Crystal  Symmetry  Method  Result
rhombohedral V₃Co₃Ga₂  R3m, No. 160  DFT-r2SCAN  ρλ along the worst axis 607 ×10⁻¹⁶ Ω m²
tetragonal Sc₃HfNi₄  I4/mmm, No. 139  DFT-r2SCAN  ρλ along the worst axis 9.35 ×10⁻¹⁶ Ω m²
LaPdAuIn  R3m  DFT-r2SCAN  ρλ along the worst axis 19.1 ×10⁻¹⁶ Ω m²
tetragonal RhPdPtCu  P4mm, No. 99  DFT-r2SCAN  ρλ along the worst axis 12.3 ×10⁻¹⁶ Ω m²; current spin polarisation P 26 %